Simulation summary

RhRuO4 in I4_1md / DFT-r2SCAN / ħω_p: 2.24 eV / root-mean-square Fermi velocity: 2.29 ×10⁵ m/s / resistivity–mean free path product (ρλ): 25.4 ×10⁻¹⁶ Ω m² / minimum plasma energy ħω_p: 1.71 eV / ħω_p (max): 2.46 eV / figure of merit ρλ along the optimal transport axis: 22.9 ×10⁻¹⁶ Ω m²
La2Mg16Ag in R3m / DFT-r2SCAN / ħω_p: 2.92 eV / root-mean-square Fermi velocity: 3.91 ×10⁵ m/s / resistivity–mean free path product (ρλ): 24.7 ×10⁻¹⁶ Ω m² / minimum plasma energy ħω_p: 2.70 eV / ħω_p (max): 3.33 eV / figure of merit ρλ along the optimal transport axis: 19.5 ×10⁻¹⁶ Ω m²
Ca2YGaO in P4/mmm / DFT-r2SCAN / ħω_p: 0.80 eV / root-mean-square Fermi velocity: 2.48 ×10⁵ m/s / resistivity–mean free path product (ρλ): 224 ×10⁻¹⁶ Ω m² / minimum plasma energy ħω_p: 0.46 eV / ħω_p (max): 0.93 eV / figure of merit ρλ along the optimal transport axis: 171 ×10⁻¹⁶ Ω m²
Mg2BiS in R-3m / DFT-r2SCAN / ħω_p: 5.06 eV / root-mean-square Fermi velocity: 9.93 ×10⁵ m/s / resistivity–mean free path product (ρλ): 20.3 ×10⁻¹⁶ Ω m² / minimum plasma energy ħω_p: 0.49 eV / ħω_p (max): 6.18 eV / figure of merit ρλ along the optimal transport axis: 13.6 ×10⁻¹⁶ Ω m²
BaMg9In3 in C2/m / DFT-r2SCAN / ħω_p: 4.55 eV / root-mean-square Fermi velocity: 7.63 ×10⁵ m/s / resistivity–mean free path product (ρλ): 19.6 ×10⁻¹⁶ Ω m² / minimum plasma energy ħω_p: 3.65 eV / ħω_p (max): 5.78 eV / figure of merit ρλ along the optimal transport axis: 13.8 ×10⁻¹⁶ Ω m²
ZrVPt6 in P4/mmm / DFT-r2SCAN / ħω_p: 3.23 eV / root-mean-square Fermi velocity: 3.66 ×10⁵ m/s / resistivity–mean free path product (ρλ): 19.3 ×10⁻¹⁶ Ω m² / minimum plasma energy ħω_p: 3.15 eV / ħω_p (max): 3.27 eV / figure of merit ρλ along the optimal transport axis: 19.0 ×10⁻¹⁶ Ω m²
ordered Mg7Ga0.5Al0.5 in P-6m2 / DFT-r2SCAN / ħω_p: 5.79 eV / root-mean-square Fermi velocity: 8.69 ×10⁵ m/s / resistivity–mean free path product (ρλ): 13.4 ×10⁻¹⁶ Ω m² / minimum plasma energy ħω_p: 5.69 eV / ħω_p (max): 5.98 eV / figure of merit ρλ along the optimal transport axis: 12.5 ×10⁻¹⁶ Ω m²
Nb3WSe8 in Cm / r2SCAN+rVV10 / ħω_p: 1.00 eV / root-mean-square Fermi velocity: 1.99 ×10⁵ m/s / resistivity–mean free path product (ρλ): 121 ×10⁻¹⁶ Ω m² / minimum plasma energy ħω_p: 0.63 eV / ħω_p (max): 1.29 eV / figure of merit ρλ along the optimal transport axis: 87.1 ×10⁻¹⁶ Ω m²
BaMgIn in P4/nmm / DFT-r2SCAN / ħω_p: 3.31 eV / root-mean-square Fermi velocity: 4.85 ×10⁵ m/s / resistivity–mean free path product (ρλ): 22.7 ×10⁻¹⁶ Ω m² / minimum plasma energy ħω_p: 1.00 eV / ħω_p (max): 3.99 eV / figure of merit ρλ along the optimal transport axis: 15.6 ×10⁻¹⁶ Ω m²
HfZn8 in I4/mmm / DFT-r2SCAN / ħω_p: 5.49 eV / root-mean-square Fermi velocity: 7.75 ×10⁵ m/s / resistivity–mean free path product (ρλ): 13.7 ×10⁻¹⁶ Ω m² / minimum plasma energy ħω_p: 5.28 eV / ħω_p (max): 5.89 eV / figure of merit ρλ along the optimal transport axis: 12.9 ×10⁻¹⁶ Ω m²
ScAu in Cmcm / DFT-r2SCAN / ħω_p: 3.66 eV / root-mean-square Fermi velocity: 3.46 ×10⁵ m/s / resistivity–mean free path product (ρλ): 14.1 ×10⁻¹⁶ Ω m² / minimum plasma energy ħω_p: 2.98 eV / ħω_p (max): 4.24 eV / figure of merit ρλ along the optimal transport axis: 12.5 ×10⁻¹⁶ Ω m²
Fe2Pt5 in C2/c / DFT-r2SCAN / ħω_p: 3.61 eV / root-mean-square Fermi velocity: 3.23 ×10⁵ m/s / resistivity–mean free path product (ρλ): 16.7 ×10⁻¹⁶ Ω m² / minimum plasma energy ħω_p: 3.20 eV / ħω_p (max): 3.84 eV / figure of merit ρλ along the optimal transport axis: 14.8 ×10⁻¹⁶ Ω m²